MgO (magnesium oxide) (space group Fm-3m, #225), sheared along [-1-12] on (111), cell otherwise free to relax by DFT (r2SCAN) -> small-strain shear modulus 124 GPa
C (space group Fd-3m), in shear on (111) along [1-10], other stresses relaxed by DFT (r2SCAN) -> small-strain shear modulus 525 GPa